First-principles data

| formula | case | functional | remark | centroid of the O K-edge absorption (over 528 to 548 eV, with 1 eV broadening, calibrated to ZnO's measured peak, mean over the 6 sites where it's bonded to 3 In) [eV] | centroid of the O K-edge absorption (over 528 to 548 eV, with 1 eV broadening, calibrated to ZnO's measured peak, mean over the 8 sites where it's bonded to 4 In) [eV] | shift of the onset of the O K-edge absorption (relative to the same atom without the defect, mean over 26 sites) [eV] | shift of the onset of the O K-edge absorption (relative to the same atom without the defect, lowest of 26 sites) [eV] | shift of the onset of the O K-edge absorption (relative to the same atom without the defect, highest of 26 sites) [eV] | scatter (1σ) of the shift of the onset of the O K-edge absorption (over 26 sites) [eV] |
|---|---|---|---|---|---|---|---|---|---|
| amorphous indium gallium zinc oxide with an atomic ratio of In:Ga:Zn = 10:1:1 | O atom (of those within 4 Å) whose 1s level changes most at an O vacancy (charge 0) | r²SCAN with half a core hole | such values missed their lab check; a learned potential made the glass; some sites may ionize in a larger cell; some sites aren't minima in HSE06; some sites include a lasting rearrangement of the glass | 538.19 | 538.09 | -0.49 | -1.14 | 0.32 | 0.30 |